When a (100)-oriented surface of monoclinic Ba2Sr8Mg intermetallic (#12) (8.3-Å-thick slab) is calculated with r2SCAN, the work function is 2.42 eV.
We ran v2-sregTM on a (10-10)-oriented surface of rhombohedral CaC6 (calcium carbide) (#166) (3.7-Å-thick slab) and found that its work function is 4.57 eV.
When the (001) surface of FePt2 (I41/amd) (17.2 Å film) is calculated with HSE06 (remark: doubtful: the cells may be in different spin or electronic states, so their differences needn't come from the stated change), the work function is 4.91 eV.
We ran HSE06 on a (101)-oriented surface of tetragonal CaCu8As4 (calcium copper arsenide) (#87) (3.6-Å-thick slab) and found that its work function is 4.78 eV.
When a (001)-oriented surface of tetragonal Zr2O (zirconium oxide) (#136) (4.9-Å-thick slab) is calculated with HSE12s, the work function is 3.33 eV.
We ran MS-B86bl on a (110)-oriented surface of tetragonal Cr3Pd2 intermetallic (#139) (3.9-Å-thick slab) (remark: doubtful: the cells may be in different spin or electronic states, so their differences needn't come from the stated change) and found that its work function is 4.74 eV.
When Se on the S site (next to 2 Nb and 1 W) in a sheet of NbWSnS6 (niobium tungsten tin sulfide) (1 out of 30) is calculated with HSE06, the work function is 5.94 eV.
We ran PBEsol on the (10-10) surface of ScOsGe (P-62m) (12.0 Å film) (remark: doubtful: the k-mesh, or the interpolation on it, may be too coarse) and found that its work function is 4.11 eV.
When a (10-10)-oriented surface of hexagonal La3Rh2In3 intermetallic (#189) (13.2-Å-thick slab) is calculated with r2SCAN, the work function is 2.52 eV.
We ran r2SCAN+D3(BJ) on the (010) surface of Sc6ZnAl5 (Cmmm) (14.2 Å film) and found that its work function is 3.70 eV.
When the (100) surface of Ni4Zn (I4/m) (8.3 Å film) is calculated with optPBE-vdW, the work function is 4.70 eV.
When a (100)-oriented surface of monoclinic Zr2Te (zirconium telluride) (#12) (15.2-Å-thick slab) is calculated with HSE06, the work function is 4.04 eV.
When tetragonal Mo4BSi(101) surface (#124) (9.2-Å-thick slab) is calculated with optB88-vdW, the work function is 4.19 eV.
We ran mBEEF on a (001)-oriented surface of orthorhombic YNiIn2 intermetallic (#63) (7.3-Å-thick slab) and found that its work function is 4.12 eV.
When the (110) surface of CaMgY2 (P4/mmm) (10.6 Å film) is calculated with rev-vdW-DF2, the work function is 3.20 eV.
We ran HSE06 on a (100) film of BaCoNiP2 (about 8 Å thick, with Sr for the outermost Ba) and found that its work function is 3.87 eV.